DFT results

Formula	Symmetry	Case	Theory	Remark	Result
HfO2	Pca21	interstitial H next to interstitial O, in its lowest form at each charge	DFT-r2SCAN	not checked against measurements	relaxation volume (charge state +1, electron reservoir at the VBM) 8.5 Å³; defect relaxation volume in charge state +1 at E$_F$ = E$_{CBM}$ 10.2 Å³; sensitivity of the defect formation energy to biaxial tensile strain in the (001) plane, charge state +1, electron chemical potential at the VBM -79 meV/%; formation energy change per unit tensile strain under [100] uniaxial stress, q = +1, E$_F$ at the valence band maximum -49 meV/%
Rh (elemental rhodium)	#225	manganese substitutional	DFT-r2SCAN	-	point-defect relaxation volume from a 216-site supercell calculation 0.0 Å³; distance from the point-defect atom to the closest rhodium atom 2.69 Å; QTAIM charge of the Mn defect atom 0.90 e; μ_Mn of the defect atom (local, > 0 if aligned with the cell moment) 3.63 Bohr magnetons
NiSi$_2$ (nickel disilicide)	#225	off-center N_Ni	DFT-r2SCAN	the real crystal may never be dilute in its defects	point-defect relaxation volume from a 192-site supercell calculation 1.3 Å³; distance from the point-defect atom to the closest silicon atom 1.72 Å; off-center displacement of the N defect atom 1.33 Å; QTAIM charge of the N defect atom -2.36 e
C (carbon)	#227	vacancy adjacent to a germanium substitutional, in its lowest form at each charge	DD-r2SCAN	-	relaxation volume (charge state -2, electron reservoir at the VBM) 5.7 Å³; defect relaxation volume in charge state -2 at E$_F$ = E$_{CBM}$ 4.0 Å³; sensitivity of the defect formation energy to biaxial tensile strain in the (001) plane, charge state -2, electron chemical potential at the VBM -297 meV/%; minimum ∂E$_{form}$/∂ε over orientations, uniaxial tension along [110] with lateral relaxation, charge state -2, Fermi level at E$_v$ -318 meV/%; max. dE_f/dε over orientations (uniaxial stress ∥ [110], tensile ε > 0, q = -2, E$_F$ = E$_{VBM}$) 24 meV/%
4H-carborundum	-	cobalt interstitial defect, in the lowest form on its migration path	DFT-PBEsol	not checked against measurements	relaxation volume (charge state +1, electron reservoir at the VBM) 7.3 Å³; defect relaxation volume in charge state +1 at E$_F$ = E$_{CBM}$ 7.5 Å³
beta-gallium sesquioxide	#12	mercury on the gallium site, in its lowest form at each charge	DFT-HSE06	not checked against measurements	relaxation volume (charge state -1, electron reservoir at the VBM) 13.9 Å³; defect relaxation volume in charge state -1 at E$_F$ = E$_{CBM}$ 6.5 Å³; sensitivity of the defect formation energy to biaxial tensile strain in the (001) plane, charge state -1, electron chemical potential at the VBM -252 meV/%; formation energy change per unit tensile strain under [100] uniaxial stress, q = -1, E$_F$ at the valence band maximum -51 meV/%
bixbyite scandium sesquioxide	-	missing oxygen atom adjacent to carbon on the oxygen site, in the lowest form on its migration path	DFT-PBEsol	a rival form or path lies close; not checked against measurements	defect relaxation volume for q = 0 -0.8 Å³
Ir (iridium)	-	rhodium substitutional	RPBE	the same calculation in PBEsol missed its lab check	defect relaxation volume -0.4 Å³; formation energy sensitivity to equibiaxial tensile strain in the (111) plane, ∂E$_{form}$/∂ε 14 meV/%; formation energy change per unit tensile strain under [100] uniaxial stress 4 meV/%
β-trisilicon tetranitride	-	potassium interstitial defect, in the lowest form on its migration path	DFT-HSE06	not checked against measurements	relaxation volume (charge state +1, electron reservoir at the VBM) 5.5 Å³; defect relaxation volume in charge state +1 at E$_F$ = E$_{CBM}$ 7.8 Å³
alpha-Al2O3	R-3c	interstitial Si, in the lowest form on its migration path	DFT-r2SCAN	depends on the cell's size; a rival form or path lies close; an unsure charge correction; not checked against measurements	relaxation volume (charge state +4, electron reservoir at the VBM) 15.9 Å³; defect relaxation volume in charge state +4 at E$_F$ = E$_{CBM}$ 47.7 Å³
monoclinic zirconium(IV) oxide	-	magnesium interstitial defect, in the lowest form on its migration path	DFT-PBEsol	a rival form or path lies close; not checked against measurements	relaxation volume (charge state +2, electron reservoir at the VBM) 6.8 Å³; defect relaxation volume in charge state +2 at E$_F$ = E$_{CBM}$ 8.7 Å³
rock-salt TiN	Fm-3m	interstitial B, in the lowest form on its migration path	RPBE	a rival form or path lies close; not checked against measurements	defect relaxation volume 9.6 Å³